| crystal | symmetry | case | theory | remark | result |
|---|---|---|---|---|---|
| a-InGaZnO4 (cooling rate 3 K/ps) | - | In atom (bonded to 6 O at 2.14 to 2.29 Å), pristine, quenched model 8 | r2SCAN | such values missed their lab check, which had only other elements; a learned potential made the glass | indium-115 quadrupolar coupling C_Q 135 MHz; electric-field-gradient (EFG) asymmetry η 0.51 |
| gaseous SiF2I | - | name: difluoroiodosilyl radical | PBE0-D3(BJ)//ωB97X-D3(BJ) | - | IE_ad 8.23 eV |
| Sc in place of Al paired with O in place of N at the 180° domain wall on (21-30) in wurtzite AlN | - | an IDB* with a kink every 2½ cells, whose step moves those kinks, charge +1, defect at (0.333, 0.667, 0) and (0.333, 0.667, 0.5) of the non-polar parent's cell, one defect per 82 Å² of wall | LDA on r2SCAN+rVV10 geometries | not checked against measurements; uncorrected for its images' field, which can attract the wall | ΔE‡ of the domain-wall step through the defect, easier direction 0.563 eV; domain-wall step barrier through the defect, harder direction 0.708 eV; Ea for domain-wall motion past the defect (overall, easy direction) 1.166 eV; overall energy barrier for the domain wall to pass the defect, harder direction 1.470 eV |
| a-SiO2 (4.1 Si-CH3/nm²) | - | surface O atom (bonded to 2 Si, and to Ta of the adsorbate; 0.9 Å below the adsorbate-free surface's top heavy atom) beside intact adsorbed TaCl5, surface coverage 0.69 nm⁻² | r2SCAN on r2SCAN+rVV10 geometries | one small patch, and a learned potential made the glass | Bader effective charge of oxygen in the ground state -1.61 e; Bader charge of O with the core hole (hole charge included) -0.94 e |
| gas-phase dissociative electron attachment e⁻ + ZnCl(NMe2) → ZnCl⁻ + NMe2 | - | - | B2GP-PLYP-D3(BJ)//ωB97X-D3(BJ) | not checked against measurements | thermodynamic threshold energy at 0 K 0.75 eV |
| cleavage of the Ga–P bond by HCl in water for the GaCl2(H2O)-PH2 cluster model of GaP | - | with 3 extra waters treated explicitly, 1 mol L⁻¹ preassembled etchant, metal first coordinates the incoming group | LC-ωPBE-D3(BJ)/SMD//B3LYP-D4 | this method missed its lab check; the change with temperature is unreliable; the metal has fewer neighbors than in many solids, so may react far more easily than its film; the metal may hold too few waters; ωB97M-V's barriers on metals are below measured ones | log10 of the Eyring rate constant per bond (s⁻¹) at 80 °C and 1 M preassociated etchant 8.0 |
| vapor-phase MnCl(CO)3 splitting into neutral MnCl(CO)2 and CO fragments | - | - | r2SCAN-D4//ωB97X-D3(BJ) | not checked against measurements | bond dissociation energy D_0 1.68 eV |
| Sr-substituted m-phase Hf0.5Zr0.5O2 (P21/c) with a Sr cation fraction of 9.38% and a compensating O-vacancy fraction of 4.69% | - | stress-free, Zr15Hf14Sr3O61 SQS supercell, one configuration | r2SCAN+rVV10 | - | mass density ρ 7.508 g/cm3; effective polar phonon frequency 317 1/cm |
| (Be, Ta) co-doped anatase TiO2 (1 Be_Ti + 2 Ta_Ti in 8 f.u.) | - | lowest in energy of the arrangements tried, cell shape and volume relaxed, space group P1 | DD-PBE0 on r2SCAN+rVV10 geometries | not checked against measurements | computed VBM–CBM gap 3.82 eV |
| amorphous In-Ga-Zn-O (In:Ga:Zn = 1:3:6) | - | O atom (bonded to 2 In, 1 Ga and 1 Zn at 1.91 to 2.28 Å), pristine, quenched model 1 | HSE06 on r2SCAN geometries | such values missed their lab check; a learned potential made the glass; the sign means little, as η is near 1 | C_Q(¹⁷O) -2.68 MHz |
| a shorted capacitor of wurtzite Al0.67Sc0.33N (0001) between Hf-ended HfN(111) electrodes | - | 8 cation planes thick, ordered alloy with zigzag chains of the rarer cation, rock-salt HfN strained to fit the film, abrupt single-domain model, planes counted from the interface that the polarization points away from | r2SCAN+rVV10 | not checked against measurements | LDOS at EF (cation plane 1) 0.061 per eV per cation; LDOS at EF (cation plane 2) 0.0079 per eV per cation; LDOS at EF (cation plane 3) 0.0013 per eV per cation; LDOS at EF (cation plane 4) 0.00026 per eV per cation; LDOS at EF (cation plane 5) 0.00029 per eV per cation; LDOS at EF (cation plane 6) 0.0013 per eV per cation |
| Co + Cs system (two neutral atoms in free space) | - | most stable electronic state found within the spin-unrestricted approach | scalar-relativistic r2SCAN | spin-contaminated, so the true ground state's may differ | twice the total spin projection (2S_z) at 0.4 Å 0.00; twice the total spin projection (2S_z) at 0.5 Å 0.00 |
| tantalum metal | Im-3m | interstitial fluorine atom (F(i)), lowest-energy site, F coordinated by 6 Ta | r2SCAN | rough, from a coarse k-mesh | relaxation volume ΔV_rel 9.5 Å³ |
| ionizing electron–GeCl2(NH2) collision in the gas phase that yields the GeCl2 cation, a neutral NH2 fragment and 2 free electrons | - | - | PBE0-D3(BJ)//ωB97X-D3(BJ) | not checked against measurements | thermodynamic threshold energy at 0 K 11.68 eV |
| 4H-SiC | P63mc | Cl on C's site next to interstitial O, in its lowest form at each charge | HSE06 | its two charges lie on unlike sites or axes; it may have changed its form; not checked against measurements | ε(+3/+1) − E_VBM at -2% biaxial (001) strain 0.268 eV; ε(+3/+1) − E_VBM at +2% biaxial (001) strain 0.646 eV |
| interstitial H in the W(110) subsurface | - | 15.8 H/nm² adlayer (9 per cell), weakest-bound atom placed in its most stable position at most 2.15 Å beneath the surface, all others adsorbed | rev-vdW-DF2 | this method missed its lab check on pure metals; metastable, as a structure with another adatom moved lies lower | ΔE relative to on-surface H 1.18 eV |
| gas-phase reaction SiF3(NCO) → SiF3 + NCO | - | - | PBE0-D3(BJ) | - | Si-L bond length in the reactant (L = leaving ligand, bound through N) 1.665 angstrom; sum of Wiberg-Mayer bond orders to the leaving ligand 0.79; relaxed force constant (1/compliance constant) of the scissile bond 457 N/m; Bader charge of the leaving ligand in the reactant -0.80 e; electronic bond dissociation energy without fragment relaxation 536 kJ/mol |
| clean Cu(111) surface | - | reaction HfCl4 → HfCl3* + Cl* at a full inhibitor layer of pyrrole (bound by pyrrole → C4H4N* + ½ H2; 4.0 per nm²), less one molecule per cell,, simulation cell cross-section 1.48 nm² | rev-vdW-DF2//r2SCAN+rVV10 | not checked against measurements; the inhibitors move aside, over an unknown barrier | ΔEr for forming the adsorbed products from the non-interacting reactants -1.26 eV |
| hydroxylated monoclinic ZrO2(-111), with 4.5 bridging OH per nm² | - | bis(ethylcyclopentadienyl)ruthenium adsorbed on a full inhibitor layer of butanal (bound by butanal + H* → C4H9O*; 3.0 per nm²), less one molecule per cell,, 1.33 nm² cell, gas at 10 Pa | transition-state theory on HSE06-D3(BJ)//r2SCAN+rVV10 | not checked against measurements; with estimated vibrations | log10 θeq of the intact molecule at 250 °C, neglecting reactions -2.6 |
| the reaction Me-amd* + H2O* → HMe-amd* + OH* on Ir(111) | - | HMe-amd: N,N'-dimethylacetamidine, Me-amd: N,N'-dimethylacetamidinate | r2SCAN+rVV10//rev-vdW-DF2 | the same calculation in rev-vdW-DF2 missed its lab check | activation barrier with respect to the separately adsorbed reactants 0.37 eV |
| beta-Si3N4 | P63/m | C on N's site next to P on Si's site, charge -1, spin 1/2, on the N site with 3 Si at a mean 1.74 Å, about Cs symmetry, nucleus: Si with 4 N at 1.71 to 1.74 Å, 5.87 Å from the atom with the most spin, mean of 2 alike | DD-PBE0 on HSE06 geometries | this charge is never the stable one; the isotropic part lacks core polarization | ²⁹Si isotropic hyperfine coupling constant -15.7 MHz; axial spin-dipolar term b of the ²⁹Si A-tensor (A∥ = a_iso + 2b) -0.85 MHz |
| rutile germanium oxide | P4_2/mnm | complex of an arsenic substitutional on germanium and the oxygen vacancy (As(Ge)–V(O)), charge +1, atom: O with 1 As at 1.90 Å and 2 Ge at 1.90 to 1.97 Å, 1.9 Å from the defect | r2SCAN ΔSCF | such values missed their lab check | O 1s core-level shift relative to the perfect crystal 0.35 eV; initial-state contribution to the O 1s core-level shift relative to the perfect crystal 0.57 eV; screening contribution to the O 1s binding-energy shift with respect to the pristine crystal -0.22 eV |
| amorphous In-Ga-Zn-O (In:Ga:Zn = 1:1:4) | - | O atom (bonded to 1 Ga and 3 Zn at 1.97 to 2.05 Å), pristine, quenched model 2 | r2SCAN with semicore states | such values missed their lab check; a learned potential made the glass | C_Q(¹⁷O) -2.14 MHz |
| carbon | Fd-3m | strained along the (110) plane normal, no lateral cell relaxation | r2SCAN | past the first instability in r2SCAN | interatomic distance for the most elongated C–C neighbor pair under 21% tensile strain 1.781 angstrom; interatomic distance for the most elongated C–C neighbor pair under 24% tensile strain 1.819 angstrom; interatomic distance for the most elongated C–C neighbor pair under 27% tensile strain 1.858 angstrom; interatomic distance for the most elongated C–C neighbor pair under 30% tensile strain 1.900 angstrom |